According to r2SCAN with HSE06 band edges, Sn at the Bi position (SnBi) in CuBiOSe (P4/nmm) (under the most favorable growth conditions for the defect) has a formation energy in the 0 charge state with the Fermi level at the valence band maximum of 1.70 eV and a formation energy in the -1 charge state with the Fermi level at the valence band maximum of 1.70 eV.

According to r2SCAN+rVV10, the (0 0 1) surface of SnIn2ZnSb4 (I-42m) (terminated by a half-occupied layer of In over 2 Sb) has a mean in-plane tensile surface stress of 0.5 N/m.

At the HSE level, the nitrogen–vacancy centre (VC–NC) in diamond (C) shows an association energy (Fermi level at the valence band maximum, energy cost of separating the pair) of 1.07 eV, an association energy (Fermi level in the middle of the gap, energy cost of separating the pair) of 3.52 eV, an association energy (Fermi level at the conduction band minimum, energy cost of separating the pair) of 3.49 eV and an association energy (neutral defects, energy cost of separating the pair) of 4.66 eV.

At the r2SCAN+U level, the (2 0 -1) surface of MoCoSr2O6 (C2/m) (terminated by a half-occupied layer of Co over O) shows a Δz of surface Co (positive away from the slab center) of -0.59 Å.